First-principles data

HISS gives a Si dangling bond (backed by two Si and one O) with added SH near the interface of HfO2/SiO2 on Si(001) (depth 0.5 Å in the Si, lower (001) face against SiO2, interface 4) (remark: one site in one model; the site was built around H, so may be tight; a lower structure may be missing; its depth differs with its charge; not checked against measurements) a passivation reaction energy (negative if exothermic) exchanging atoms with orthorhombic S8 and H2 molecules (Fermi level at mid-gap of Si) of -2.25 eV and a ΔE_pass (from H2S, 1/2 H2 released, EF at Si midgap, negative if exothermic) of -1.75 eV.